{"formula": "Nb₂MnFe", "sg": "No. 123", "case": "on the lattice of V2MnFe", "xc": "GGA-PBEsol", "mean nearest-neighbour distance [Å]": 2.454, "average of the 8 shortest interatomic distances from the Nb site [Å]": 2.455}